According to PBEsol on rescaled r2SCAN geometries, a free-standing 0.68 nm thick (110) film of Ir in Fm-3m, no. 225 (slab of 5 atomic layers, ordered O adlayer (9.5 atoms/nm²) on the top surface) (remark: not checked against measurements) has a surface binding energy per adsorbed O atom with respect to ½ O$_{2}$ (negative if favourable, not ZPE-corrected) of -2.10 eV. According to r2SCAN, a free-standing 0.62 nm thick (111) film of Cu in Fm-3m, no. 225 (slab of 3 atomic layers, ordered O adlayer (9 atoms/nm²) on the top surface) (remark: not checked against measurements; magnetic here, unlike the bulk, perhaps spuriously) has a surface binding energy per adsorbed O atom with respect to ½ O$_{2}$ (negative if favourable, not ZPE-corrected) of -1.12 eV. According to RPBE on rescaled r2SCAN geometries, a free-standing 1.1 nm thick (111) film of Rh in Fm-3m, no. 225 (slab of 5 atomic layers, ordered O adlayer (8 atoms/nm²) on the top surface) (remark: not checked against measurements) has a surface binding energy per adsorbed O atom with respect to ½ O$_{2}$ (negative if favourable, not ZPE-corrected) of -1.59 eV. According to r2SCAN, a free-standing 1.81 nm thick (110) film of MoSi2 in I4/mmm (8 atomic layers, with 5.6 O atoms/nm² adsorbed in an ordered layer on the top face) (remark: not checked against measurements) has a surface binding energy per adsorbed O atom with respect to ½ O$_{2}$ (negative if favourable, not ZPE-corrected) of -3.22 eV.